Computed values

- LaIr2 [Fd-3m]: r²SCAN energy cost of separating out lanthanum as the elemental solid 2.34 eV per La atom